{"compound": "α-cristobalite SiO₂(101) with 4.9 single Si-OH groups per nm²", "system": "reaction O-La(iPrCp)2* + O3 → O-La(iPrCp)(iPrCpO3)* (oxidant's insertion; following O-H* + La(iPrCp)3 → O-La(iPrCp)2* + iPrCpH; the grafted La is bonded to two O and two OH of the surface), surface cell area 1.63 nm²", "method": "transition-state theory on rev-vdW-DF2//r²SCAN+rVV10", "remark": "not checked against measurements; a barrierless path may exist; a higher saddle may lie on the way; one determinant describes ozone poorly; the reference surface relaxed to a lower form", "log10 of the number of barrier crossings per second per free site from the gas at 1 Torr, 100 °C": 0.4, "log10 of the number of barrier crossings per second per free site from the gas at 1 Torr, 200 °C": 0.6, "log10 of the number of barrier crossings per second per free site from the gas at 1 Torr, 300 °C": 0.7, "log10 of the number of barrier crossings per second per free site from the gas at 1 Torr, 400 °C": 0.9}
{"compound": "clean InAs(001)-β2(2×4)", "system": "reaction Si2H6(g) → SiH3* + SiH3* (dissociative adsorption) at the two atoms of one dimer (bare As and bare As), the dimer is a top one, 2.96 nm² cell", "method": "transition-state theory on rev-vdW-DF2//r²SCAN+rVV10", "remark": "r2SCAN+rVV10 missed its lab check on barriers", "log10 of the number of barrier crossings per second per free site from the gas at 1 Torr, 400 °C": -7.3, "log10 of the number of barrier crossings per second per free site from the gas at 1 Torr, 550 °C": -5.5, "log10 of the number of barrier crossings per second per free site from the gas at 1 Torr, 700 °C": -4.2, "base-10 logarithm of the rate constant (s⁻¹) at 400 °C, with the adsorbed state as the initial state": 0.5, "base-10 logarithm of the rate constant (s⁻¹) at 550 °C, with the adsorbed state as the initial state": 2.6, "base-10 logarithm of the rate constant (s⁻¹) at 700 °C, with the adsorbed state as the initial state": 4.1}
{"compound": "β-Si3N4(0001) with 6.0 F and 6.0 NH per nm²", "system": "ligand transfer F* + SiHCl(CH3)2 → Cl* + SiHF(CH3)2, which hands Cl to a top Si atom (originally bonded to 3 N and 1 F), 1.50 nm² cell", "method": "transition-state theory on ωB97M-V//r²SCAN+rVV10", "remark": "r2SCAN+rVV10 missed its lab check on barriers", "common logarithm of the reaction frequency per free site in s⁻¹ at 150 °C, gas supplied at 1 Torr": -20.8, "common logarithm of the reaction frequency per free site in s⁻¹ at 250 °C, gas supplied at 1 Torr": -16.8, "common logarithm of the reaction frequency per free site in s⁻¹ at 350 °C, gas supplied at 1 Torr": -14.0, "base-10 logarithm of the forward rate constant in s⁻¹ at 150 °C, with the adsorbed state as the initial state": -14.7, "base-10 logarithm of the forward rate constant in s⁻¹ at 250 °C, with the adsorbed state as the initial state": -9.6, "base-10 logarithm of the forward rate constant in s⁻¹ at 350 °C, with the adsorbed state as the initial state": -6.1}
{"compound": "bare TiN(111), ending in Ti", "system": "etch step CH3F(g) → CH3 (on 3 Ti) + F (on 3 Ti) (CH3F breaking its C-F bond), 0.93 nm² cell", "method": "transition-state theory on rev-vdW-DF2//r²SCAN+rVV10", "remark": "not checked against measurements; its electronic state is in doubt; r2SCAN+rVV10's magnetism here may be an artefact", "common logarithm of the reaction frequency per free site in s⁻¹ at 600 °C, gas supplied at 1 Torr": 4.8, "base-10 logarithm of the forward rate constant in s⁻¹ at 25 °C, with the adsorbed state as the initial state": 11.0, "base-10 logarithm of the forward rate constant in s⁻¹ at 250 °C, with the adsorbed state as the initial state": 11.9}
{"compound": "clean Ge(111)-2×2 with adatoms", "system": "reaction SiH3Cl(g) → SiH2Cl* + H* (dissociative adsorption; SiH2Cl goes to the Ge rest atom and H to the Ge adatom) at an adatom and the nearest rest atom (bare Ge and bare Ge), 1.66 nm² cell", "method": "transition-state theory on r²SCAN+rVV10", "remark": "this method missed its lab check on barriers", "log10 of the number of barrier crossings per second per free site from the gas at 1 Torr, 300 °C": -1.8, "log10 of the number of barrier crossings per second per free site from the gas at 1 Torr, 400 °C": -1.3, "log10 of the number of barrier crossings per second per free site from the gas at 1 Torr, 500 °C": -0.9, "base-10 logarithm of the rate constant (s⁻¹) at 300 °C, with the adsorbed state as the initial state": 5.4, "base-10 logarithm of the rate constant (s⁻¹) at 400 °C, with the adsorbed state as the initial state": 6.2, "base-10 logarithm of the rate constant (s⁻¹) at 500 °C, with the adsorbed state as the initial state": 6.8}
{"compound": "(100) surface of Si₀.₅Ge₀.₅ in the 2×1 reconstruction with one Cl at each end of every dimer", "system": "etch step (*Ge)GeCl3 + H(g) → *Ge• + GeHCl3(g) (H• breaking the last Ge-Ge back bond; once the site has reacted with 2 Cl2), at a site with one Ge that starts bonded to Cl at 2.17, Cl at 2.17, Cl at 2.19 and Ge at 2.57 Å, whose 2.57 Å bond breaks, 1.22 nm² cell", "method": "transition-state theory on HSE06-D3(BJ)//r²SCAN+rVV10", "remark": "this method missed its lab check on barriers; a lower path may exist; includes the strain of a crowded layer; one random arrangement of the alloy; semilocal DFT tends to lower or remove radicals' barriers", "decadic logarithm of the barrier-crossing frequency per vacant site in s⁻¹ from the gas at 1 Torr and 25 °C": -0.9, "decadic logarithm of the barrier-crossing frequency per vacant site in s⁻¹ from the gas at 1 Torr and 250 °C": 1.6, "decadic logarithm of the barrier-crossing frequency per vacant site in s⁻¹ from the gas at 1 Torr and 600 °C": 3.0}
{"compound": "otherwise H-covered InN(0001)", "system": "reaction N2H4(g) + CH3* → N2H3* + CH4(g) (exchange with a surface group; the molecule's H atom bonds to the surface group's C atom, and the rest of the molecule stays on the surface) at a surface In atom, H on three top atoms in four, a neighbouring In bears H, 1.30 nm² cell", "method": "transition-state theory on HSE06-D3(BJ)//r²SCAN+rVV10", "remark": "not checked against measurements", "log10 of the number of barrier crossings per second per free site from the gas at 1 Torr, 550 °C": 2.6, "log10 of the number of barrier crossings per second per free site from the gas at 1 Torr, 700 °C": 2.4, "base-10 logarithm of the rate constant (s⁻¹) at 400 °C, with the adsorbed state as the initial state": 2.7, "base-10 logarithm of the rate constant (s⁻¹) at 550 °C, with the adsorbed state as the initial state": 4.4, "base-10 logarithm of the rate constant (s⁻¹) at 700 °C, with the adsorbed state as the initial state": 5.7}
{"compound": "H-terminated Si(100)-(2×1) (one H per dimer atom)", "system": "etch step (*Si)2(*SiH)SiI + HI(g) → (*Si)(*SiH)SiI2 + *SiH (HI breaking the Si-Si back bond), 1.18 nm² supercell", "method": "transition-state theory on r²SCAN+rVV10", "remark": "this method missed its lab check on barriers; a lower path may exist", "decadic logarithm of the barrier-crossing frequency per vacant site in s⁻¹ from the gas at 1 Torr and 25 °C": -20.7, "decadic logarithm of the barrier-crossing frequency per vacant site in s⁻¹ from the gas at 1 Torr and 250 °C": -10.6, "decadic logarithm of the barrier-crossing frequency per vacant site in s⁻¹ from the gas at 1 Torr and 600 °C": -5.1, "log10 of the forward rate constant (s⁻¹) at 25 °C, starting from the adsorbed reactant": -13.8, "log10 of the forward rate constant (s⁻¹) at 250 °C, starting from the adsorbed reactant": -2.6}
{"compound": "bare AlN(101̄0) slab", "system": "etch step CH2F2(g) → CH2 (on 1 N) + 2 F (each on 1 Al), with the surface's Al-N formed, and Al-N parted (CH2F2 breaking its C-F bond), 0.93 nm² supercell", "method": "transition-state theory on rev-vdW-DF2//r²SCAN+rVV10", "remark": "not checked against measurements; crowded by its periodic images", "decadic logarithm of the barrier-crossing frequency per vacant site in s⁻¹ from the gas at 1 Torr and 250 °C": 2.1, "decadic logarithm of the barrier-crossing frequency per vacant site in s⁻¹ from the gas at 1 Torr and 600 °C": 2.1, "log10 of the forward rate constant (s⁻¹) at 25 °C, starting from the adsorbed reactant": 0.9, "log10 of the forward rate constant (s⁻¹) at 250 °C, starting from the adsorbed reactant": 6.0, "log10 of the forward rate constant (s⁻¹) at 600 °C, starting from the adsorbed reactant": 8.8}
{"compound": "clean (111)A surface of GaAs with 2×2 reconstruction", "system": "reaction CCl4(g) → CCl3* + Cl* (dissociative adsorption; CCl3 goes to the As atom and Cl to the Ga atom) at two bonded surface atoms (bare Ga and bare As), surface cell area 1.66 nm²", "method": "transition-state theory on r²SCAN+rVV10", "remark": "this method missed its lab check on barriers", "log10 of the number of barrier crossings per second per free site from the gas at 1 Torr, 400 °C": 2.4, "log10 of the number of barrier crossings per second per free site from the gas at 1 Torr, 550 °C": 2.5, "log10 of the number of barrier crossings per second per free site from the gas at 1 Torr, 700 °C": 2.6, "base-10 logarithm of the rate constant (s⁻¹) at 400 °C, with the adsorbed state as the initial state": 10.2, "base-10 logarithm of the rate constant (s⁻¹) at 550 °C, with the adsorbed state as the initial state": 10.7, "base-10 logarithm of the rate constant (s⁻¹) at 700 °C, with the adsorbed state as the initial state": 11.1}
{"compound": "hydroxyl-terminated α-Al₂O₃(0001), 15.3 bridging OH per nm²", "system": "reaction O-Co(C5H5)* + H2O → O-Co(OH)* + CpH (co-reactant's ligand exchange; following O-H* + CoCp2 → O-Co(C5H5)* + CpH; the grafted Co is bonded to one O and two OH of the surface), surface cell area 1.37 nm²", "method": "transition-state theory on ωB97M-V//r²SCAN+rVV10", "remark": "r2SCAN+rVV10 missed its lab check on barriers; a higher saddle may lie on the way; the products lie above the transition state; the reference surface isn't in its lowest form; the reference surface relaxed to a lower form; the surface rearranged as it relaxed", "log10 of the number of barrier crossings per second per free site from the gas at 1 Torr, 100 °C": -7.3, "log10 of the number of barrier crossings per second per free site from the gas at 1 Torr, 200 °C": -5.4, "log10 of the number of barrier crossings per second per free site from the gas at 1 Torr, 300 °C": -4.1, "log10 of the number of barrier crossings per second per free site from the gas at 1 Torr, 400 °C": -3.1, "base-10 logarithm of the rate constant (s⁻¹) at 100 °C, with the adsorbed state as the initial state": -4.7, "base-10 logarithm of the rate constant (s⁻¹) at 200 °C, with the adsorbed state as the initial state": -1.1}
{"compound": "rutile-structured SnO₂(110) after surface fluorination to 9.3 F/nm²", "system": "ligand transfer F* + HBr → Br* + HF, which hands Br to a top Sn atom (originally bonded to 5 O and 1 F), surface unit cell of 1.29 nm²", "method": "transition-state theory on r²SCAN+rVV10", "remark": "this method missed its lab check on barriers; sensitive to the slab's thickness", "common logarithm of the reaction frequency per free site in s⁻¹ at 150 °C, gas supplied at 1 Torr": -3.9, "common logarithm of the reaction frequency per free site in s⁻¹ at 250 °C, gas supplied at 1 Torr": -2.8, "common logarithm of the reaction frequency per free site in s⁻¹ at 350 °C, gas supplied at 1 Torr": -2.0, "base-10 logarithm of the forward rate constant in s⁻¹ at 150 °C, with the adsorbed state as the initial state": 1.8, "base-10 logarithm of the forward rate constant in s⁻¹ at 250 °C, with the adsorbed state as the initial state": 3.6, "base-10 logarithm of the forward rate constant in s⁻¹ at 350 °C, with the adsorbed state as the initial state": 4.8}
{"compound": "bare In₀.₅Ga₀.₅As(110) slab", "system": "etch step *GaF + HF(g) → *GaF-F + H (on 1 As) (HF splitting its H-F bond; once the site has reacted with 1 HF), 1.46 nm² supercell", "method": "transition-state theory on RPBE//r²SCAN+rVV10", "remark": "not checked against measurements; a higher saddle may lie on the way; the alloy is an ordered stand-in", "decadic logarithm of the barrier-crossing frequency per vacant site in s⁻¹ from the gas at 1 Torr and 250 °C": -0.9, "decadic logarithm of the barrier-crossing frequency per vacant site in s⁻¹ from the gas at 1 Torr and 600 °C": 0.7, "log10 of the forward rate constant (s⁻¹) at 25 °C, starting from the adsorbed reactant": -2.7, "log10 of the forward rate constant (s⁻¹) at 250 °C, starting from the adsorbed reactant": 4.3, "log10 of the forward rate constant (s⁻¹) at 600 °C, starting from the adsorbed reactant": 8.0}